DFT results

According to HSE12s, a (110)-oriented surface of monoclinic CClO₂Pb in C2/m (4.1 Å film) has an electron affinity χ of 3.2 eV. According to MACE-MPA-0 (machine-learned potential), a neutral Hf-on-Fe antisite in Hf2Mn3Fe in R-3m (24-atom cell, from the pure elements) has a ΔEf of 1.9 eV. According to HSE03, BaCa3Mg4P4H4 in I4mm has a calculated E_gap of 1.6 eV. According to DFT (r2SCAN), monoclinic B₄Fe₃W in Pc has an average nearest-neighbor distance around W (CN = 7) of 2.245 Å and an average nearest-neighbor distance around Fe (CN = 7) of 2.224 Å. According to DFT-LDA, a neutral Zn vacancy (site 4 of 4) in HgZn4S3Se2 in Imm2 (30-atom cell, from the pure elements) (remark: doubtful: it includes the strain energy of another functional's geometry) has a ΔEf of 3.8 eV. According to hybrid DFT (HSE06), Ir substituting for Si in diamond cubic Si in Fd-3m (1 in 54) (remark: doubtful) has a M_tot per cell of 1 μB. According to DFT (r2SCAN), trigonal Ge₇Hf₁₀ in P3̄1m has a unit-cell parameter a of 8.076 Å and a lattice constant c of 5.639 Å. According to DFT (r2SCAN), the neutral point defect V_Sr (9-fold site) in orthorhombic Cu₂Ge₃Sr₃ in Cmcm (32-atom cell, from the pure elements) has a ΔEf of 2.6 eV. At the DFT-LDA level, Zn2MgCdS3Se in Pm shows a formation energy per atom of -0.9 eV/atom. According to DFT (r2SCAN), the neutral point defect V_Al (11-fold site) in tetragonal Al₅FeSc in P4/mmm (28-atom cell, from the pure elements) has a ΔEf of 2.6 eV. At the PET-OMat-S (machine-learned potential) level, monoclinic Al₄NbNi₂Ta in Cm (remark: without LO-TO splitting) shows an ω_max(Γ) of 369 1/cm. At the r²SCAN+rVV10 level, monoclinic CGeSi₈ in Cm shows a calculated highest occupied to lowest unoccupied eigenvalue gap of 0.000 eV. According to SevenNet-l3i5 (machine-learned potential), the point defect Nb_Sc in tetragonal PdRuSc₂ in P4/mmm (1 in 16) has a substitutional energy of 0.9 eV. At the DFT (PBEsol) level, In substituting for Ge (site 3 of 3) in Y2Pt3AlGe4 in P-4m2 (1 in 16) shows a substitutional energy of 1.1 eV. According to DFT (r2SCAN), a (110)-oriented surface of tetragonal ordered Fe₂Ga₀.₅Al₂.₅ in P4/mmm (8.2 Å film) (remark: doubtful: it includes the strain energy of another functional's geometry) has a surface energy of 1.4 J/m2. At the SevenNet-0 (machine-learned potential) level, Hf6Zn7 in R-3m shows a bulk modulus B0 of 98 GPa.